Q: What does DFT-HSE06 give for Ca5MgSSe5 (space group No. 8) (remark: doubtful: it includes the strain energy of another functional's geometry)?
A: The alloy formation enthalpy from the C2/m parent compounds Mg6SSe5 and Ca6SSe5 is 20.44 meV per atom.